V5Mo intermetallic (P-3m1, No. 164), Nb atom occupying a vanadium lattice site (site 1 of 3), substitution level 1/30 by DFT (r2SCAN) -> density of states within about 0.4 eV of the Fermi energy 1.339 states/eV per atom